{"formula": "monoclinic Ga₈Te₃Se₃S₂", "sg": "Pm", "case": "shear strain of +4.5% between the [100] and [010] directions", "xc": "PBE+D3(BJ)", "average electron effective mass [m_0]": 0.14}
{"formula": "Ga6AlP2As5", "sg": "R3m", "case": "+2% uniaxial strain along [0001]", "xc": "SCAN", "average electron effective mass [m_0]": 0.07}
{"formula": "α-NaOH", "sg": "Cmcm", "case": "under uniaxial strain of -0.5% in the [100] direction", "xc": "revPBE+D3(BJ)", "average electron effective mass [m_0]": 0.52}
{"formula": "monoclinic GeSiN₂O", "sg": "Cc", "case": "+3% (001) biaxial strain, out-of-plane dimension fixed", "xc": "LDA", "average electron effective mass [m_0]": 0.42}